Relaxed structures from a DFT study of Ar on Ta's site at the 1/2⟨111⟩ 71° mixed dislocation in Ta (Im-3m)

They can include metastable forms and reference structures, such as a clean host or a free molecule. Learned potentials proposed many of the starting structures, and made any amorphous part.

The defect in the perfect supercell (ArTa215), relaxed in PBEsol with the first 24 atoms held:
216
Lattice="21.4369 0 -0.9474 12.0583 20.8855 0 0 0 8.5265" pbc="T T T"
Ta 12.058 11.603 0
Ta 24.117 13.924 0
Ta 20.097 16.244 0
Ta 10.719 9.283 0.947
Ta 6.699 11.603 0.947
Ta 22.777 16.244 0.947
Ta 9.379 11.603 1.895
Ta 21.437 18.565 1.895
Ta 12.058 11.603 2.842
Ta 24.117 13.924 2.842
Ta 20.097 16.244 2.842
Ta 10.719 9.283 3.79
Ta 6.699 11.603 3.79
Ta 22.777 16.244 3.79
Ta 9.379 11.603 4.737
Ta 21.437 18.565 4.737
Ta 12.058 11.603 5.684
Ta 24.117 13.924 5.684
Ta 20.097 16.244 5.684
Ta 10.719 9.283 6.632
Ta 6.699 11.603 6.632
Ta 22.777 16.244 6.632
Ta 9.379 11.603 7.579
Ta 21.437 18.565 7.579
Ta 21.423 0.004 -0.947
Ta 16.089 0.006 0.006
Ta 4.035 2.315 0.004
Ta 12.057 2.321 0.003
Ta 8.041 4.643 -0.002
Ta 16.074 4.639 -0.002
Ta 4.025 6.958 0.001
Ta 12.053 6.967 0
Ta 20.092 6.953 -0.008
Ta 8.041 9.283 -0.001
Ta 16.076 9.287 -0.004
Ta 24.118 9.282 0.003
Ta 20.098 11.606 -0.003
Ta 8.04 13.924 0.001
Ta 16.078 13.923 -0.001
Ta 12.056 16.245 0.005
Ta 28.134 16.243 -0.001
Ta 16.084 18.564 0.003
Ta 24.114 18.562 0.002
Ta 32.153 18.583 0.005
Ta 20.103 20.883 0
Ar 20.353 2.776 0.367
Ta 10.719 -0.002 0.949
Ta 18.753 0.005 0.936
Ta 6.704 2.319 0.943
Ta 14.726 2.32 0.94
Ta 2.681 4.632 0.939
Ta 10.718 4.643 0.947
Ta 6.703 6.965 0.946
Ta 14.728 6.965 0.944
Ta 22.784 6.969 0.941
Ta 18.761 9.283 0.939
Ta 14.737 11.607 0.948
Ta 22.776 11.605 0.946
Ta 18.757 13.924 0.946
Ta 26.794 13.921 0.948
Ta 18.763 18.561 0.948
Ta 26.794 18.566 0.947
Ta 14.737 20.878 0.944
Ta 18.674 4.691 0.951
Ta 10.718 13.922 0.95
Ta 14.738 16.242 0.952
Ta 13.397 0 1.898
Ta 1.429 2.273 1.897
Ta 9.381 2.32 1.896
Ta 17.345 2.309 1.936
Ta 5.361 4.645 1.888
Ta 13.39 4.642 1.899
Ta 21.479 4.705 1.945
Ta 9.379 6.962 1.894
Ta 17.4 6.98 1.896
Ta 5.362 9.283 1.894
Ta 13.396 9.286 1.894
Ta 21.439 9.284 1.891
Ta 17.417 11.603 1.893
Ta 25.456 11.603 1.894
Ta 13.396 13.923 1.896
Ta 21.438 13.925 1.893
Ta 9.379 16.246 1.895
Ta 17.417 16.244 1.894
Ta 25.458 16.241 1.895
Ta 13.4 18.555 1.885
Ta 29.475 18.567 1.893
Ta 17.424 20.876 1.891
Ta 8.041 -0.001 2.842
Ta 4.05 2.312 2.844
Ta 12.053 2.32 2.847
Ta 8.038 4.641 2.84
Ta 16.067 4.65 2.844
Ta 4.022 6.964 2.839
Ta 12.056 6.962 2.842
Ta 20.096 6.971 2.84
Ta 8.04 9.283 2.842
Ta 16.078 9.281 2.843
Ta 24.12 9.286 2.843
Ta 20.097 11.603 2.839
Ta 8.037 13.923 2.842
Ta 16.077 13.924 2.841
Ta 12.057 16.244 2.845
Ta 28.139 16.249 2.844
Ta 16.08 18.559 2.845
Ta 24.117 18.564 2.843
Ta 32.142 18.556 2.848
Ta 28.131 20.871 2.847
Ta 20.072 2.278 2.931
Ta 12.08 20.819 2.882
Ta 10.714 -0.002 3.791
Ta 18.756 0.002 3.781
Ta 6.7 2.319 3.791
Ta 14.728 2.316 3.796
Ta 2.692 4.643 3.786
Ta 10.712 4.643 3.789
Ta 18.754 4.63 3.771
Ta 6.699 6.962 3.788
Ta 14.732 6.963 3.788
Ta 22.782 6.969 3.785
Ta 18.762 9.281 3.784
Ta 14.738 11.604 3.789
Ta 22.778 11.608 3.789
Ta 10.718 13.924 3.791
Ta 18.758 13.923 3.788
Ta 26.797 13.925 3.787
Ta 14.738 16.24 3.794
Ta 18.759 18.561 3.79
Ta 26.792 18.564 3.791
Ta 14.75 20.88 3.788
Ta 1.333 2.309 4.717
Ta 9.38 2.321 4.738
Ta 5.357 4.644 4.733
Ta 13.394 4.644 4.738
Ta 21.436 4.636 4.743
Ta 9.378 6.963 4.736
Ta 17.412 6.963 4.728
Ta 5.363 9.287 4.736
Ta 13.394 9.286 4.737
Ta 21.438 9.285 4.734
Ta 17.418 11.604 4.734
Ta 25.457 11.602 4.738
Ta 13.398 13.92 4.738
Ta 21.437 13.925 4.736
Ta 9.378 16.242 4.738
Ta 17.42 16.24 4.735
Ta 25.454 16.242 4.737
Ta 13.397 18.556 4.745
Ta 29.469 18.555 4.734
Ta 17.421 20.879 4.734
Ta 25.453 20.883 4.74
Ta 21.428 0.006 4.768
Ta 17.426 2.318 4.767
Ta 8.045 -0.002 5.685
Ta 16.064 0.001 5.69
Ta 4.023 2.313 5.676
Ta 12.063 2.32 5.685
Ta 20.085 2.299 5.733
Ta 8.042 4.642 5.683
Ta 16.061 4.635 5.687
Ta 4.024 6.964 5.682
Ta 12.059 6.962 5.684
Ta 20.105 6.971 5.675
Ta 8.041 9.283 5.685
Ta 16.076 9.285 5.683
Ta 24.117 9.283 5.682
Ta 20.097 11.603 5.682
Ta 8.039 13.92 5.684
Ta 16.078 13.923 5.685
Ta 12.058 16.241 5.689
Ta 28.133 16.239 5.683
Ta 16.081 18.561 5.684
Ta 24.117 18.565 5.686
Ta 10.719 0.002 6.634
Ta 6.704 2.319 6.631
Ta 14.735 2.32 6.637
Ta 10.717 4.641 6.631
Ta 2.688 4.653 6.623
Ta 18.719 4.687 6.578
Ta 6.701 6.961 6.63
Ta 14.734 6.967 6.629
Ta 22.791 6.982 6.616
Ta 18.757 9.284 6.627
Ta 14.739 11.603 6.633
Ta 22.778 11.606 6.631
Ta 10.719 13.924 6.635
Ta 18.757 13.924 6.63
Ta 26.796 13.925 6.632
Ta 14.734 16.248 6.633
Ta 30.814 16.245 6.633
Ta 10.724 18.556 6.637
Ta 18.757 18.564 6.632
Ta 26.797 18.564 6.632
Ta 30.784 20.834 6.604
Ta 14.742 20.866 6.63
Ta 1.403 2.31 7.521
Ta 21.476 4.696 7.499
Ta 9.377 2.321 7.579
Ta 17.416 2.311 7.576
Ta 5.364 4.64 7.574
Ta 13.394 4.648 7.583
Ta 9.378 6.961 7.577
Ta 17.409 6.973 7.584
Ta 5.361 9.284 7.579
Ta 13.396 9.285 7.579
Ta 21.435 9.284 7.58
Ta 17.419 11.605 7.576
Ta 25.458 11.605 7.577
Ta 13.399 13.924 7.581
Ta 21.437 13.924 7.579
Ta 17.417 16.241 7.578
Ta 25.456 16.246 7.58
Ta 13.395 18.564 7.584
Ta 29.472 18.56 7.59
Ta 17.426 20.883 7.577
Ta 25.457 20.883 7.584
